r2SCAN+rVV10 predicts that the (122) facet of In4Sb3P (space group Pmm2) has a surface energy of 0.58 J/m². r2SCAN+rVV10 predicts that the (210) facet of InAl3As4 (space group P-43m) has a surface energy of 1.08 J/m². r²SCAN predicts that the (110) facet of Be2GeN2 (space group Cmc21) has a surface energy of 1.33 J/m². r²SCAN predicts that the (131) facet of Ac3NbO7 (space group Cmm2) has a surface energy of 0.90 J/m². GGA-PBEsol gives the (21-30) facet of SrAg4Au (space group P-6m2) a surface energy of 0.96 J/m². r²SCAN predicts that the (110) facet of K3TaNb2O6(BO3)2 (space group Cm) has a surface energy of 1.13 J/m². r²SCAN predicts that the (001) facet of Mg6In2N (space group P4/mmm) has a surface energy of 0.85 J/m². r²SCAN gives the (10-13) facet of Zr6SiB11 (space group P-62m) a surface energy of 2.95 J/m².